First-principles data

r²SCAN gives an In atom (bonded to 6 O; 2.60 Å from the defect) at interstitial H (charge +1; as a hydroxyl; nearest metals Zn at 2.3 Å, Zn at 2.6 Å, In at 2.6 Å, In at 2.6 Å and Ga at 2.8 Å) in amorphous 5:1:3 indium-gallium-zinc oxide (remark: such values missed their lab check, which had only other elements; a learned potential made the glass) a quadrupole coupling C_Q of ¹¹⁵In of 129 MHz and a field-gradient asymmetry η of 0.88. r²SCAN gives a freestanding nanowire (growth direction [110], diameter 0.65 nm) of tantalum phosphide (TaP) (I41md, no. 109) (10 atoms per repeat, as Ta5P5, 300 K, current along the wire, by projection on atomic spheres) (remark: partly reconstructed from the ideal cut) a share of the ballistic conductance (on the undercoordinated atoms) of 86.0 %. r2SCAN ΔSCF gives an O atom (bonded to 3 Hf at 2.06 to 2.18 Å; 4.4 Å into the monoclinic HfO2(010) from the electrode's outer plane) in a stack of TiN(001)/m-HfO2(010)/TiN(001) stack (remark: atoms' shifts narrowly missed their lab check; one small model of the interface; the stack has a lower, rebuilt form; the oxide's binding energies are probably too high) a core-level O 1s binding energy (from the Fermi level, calibrated to one measured line) of 531.67 eV. PBEsol + transition-state theory with r2SCAN vibrations gives a vacancy on the silicon sublattice in titanium silicide (TiSi2) (Cmcm, no. 63) (remark: the same calculation in r2SCAN missed its lab check on diffusion in compounds) a log10 of the defect's own diffusion coefficient in cm²/s at 300 °C (along b) of -15.9. HSE06 on r2SCAN geometries predicts that a Ga atom (bonded to 4 O; 3.74 Å from the defect) at an O vacancy holding two H (charge 0; as two H on metals; the missing O was bonded to 2 In and 2 Ga; nearest metals Ga at 1.8 Å, In at 2.1 Å, Ga at 2.4 Å, In at 2.5 Å and In at 3.6 Å) in a-InGaZnO4 model prepared by cooling at 270 K/ps (remark: such values missed their lab check; a learned potential made the glass) has a quadrupole coupling C_Q of ⁷¹Ga of 13.4 MHz. PBEsol on HSE06 geometries predicts that a vacancy on the phosphorus sublattice in 3C-GaP (charge 0, spin 1/2, about Cs symmetry, nucleus: Ga with 3 P at 2.35 to 2.41 Å, with the most spin, mean of 2 alike) (remark: this charge is never the stable one) has a net spin on the atom (in its Voronoi cell) of 0.143 electrons. ωB97M-V//r2SCAN+rVV10 gives the reaction O-[C3H9Si]* + TaCl5 → O-TaCl4* + [C3H9Si]Cl at a full inhibitor layer of (dimethylamino)trimethylsilane (bound by SiMe3(NMe2) + H* → SiC3H9* + C2H7N; 2.8 per nm²), less one molecule per cell, on amorphous SiO2 with 4.1 OH per nm² (1.45 nm² cell) (remark: not checked against measurements; one patch of a glass that a learned potential made; the slab has a lower form) a transition-state energy (relative to the separated reactants) of 0.66 eV, an activation barrier (from the adsorbed state) of 1.63 eV, a reaction energy (from the separated reactants to the adsorbed products) of -0.41 eV and a reaction energy (from the separated reactants to the separated products) of -0.55 eV. r2SCAN+rVV10 gives a cubic ZrO2 (111) slab model (space group P-43m, 5 cation layers, no substrate) (at -3% biaxial strain, bare, held to its symmetry) (remark: not checked against measurements) an in-plane stress along the cell's 7.00 Å edge (of the equally strained bulk crystal, positive if tensile) of -7.87 GPa, an in-plane stress perpendicular to the cell's 7.00 Å edge (of the equally strained bulk crystal, positive if tensile) of -7.88 GPa and an in-plane shear stress magnitude along the cell's 7.00 Å edge (of the equally strained bulk crystal) of 0.02 GPa.